Computed values

| crystal | symmetry | case | method | remark | result |
|---|---|---|---|---|---|
| MnFe2Ga | Immm | (010) surface, 8.0 Å film | HISS | - | computed band gap 0.00 eV |
| Cr1 K1 O2 | P6₃/mmc | V_O[0], 32-atom supercell | PBEsol+U | not the ground state | net spin magnetic moment per cell 24 Bohr magnetons; maximum local spin moment 2.965 Bohr magnetons |
| Cu1 Fe2 Ni3 | P4/mmm | - | HSE06 | - | computed band gap 0.00 eV |
| Cd1 Cu2 O4 | I4₁/a | Al_Cd, 1 out of 4 | r2SCAN | - | lattice parameter a 5.490 Å; c lattice constant 9.512 Å; average distance from the dopant site to its 8 nearest neighbors 2.202 Å; volumetric strain based on volume per atom -3.945 % |
| HgZn5S4Se2 | P1 | neutral S-on-Se antisite (next to 4 Zn), 24-atom cell, from the pure elements | LAK | doubtful: it includes the strain energy of another functional's geometry | formation energy E_f -0.46 eV |
| Cu3PSe4 | P-43m | - | OFR2 | - | electronic density of states near the Fermi level (within about 0.4 eV) 0.389 states/eV per atom |
| Mo3 Ta5 | Pmm2 | Nb_Mo (next to 2 Mo and 6 Ta), 1 out of 12 | r2SCAN+SOC | doubtful: it includes the strain energy of another functional's geometry | energy of substitution 0.40 eV |
| Ge5S2Se2Te | Cm | (010) surface, 5.9 Å film | HISS+SOC | - | ionisation energy 5.05 eV |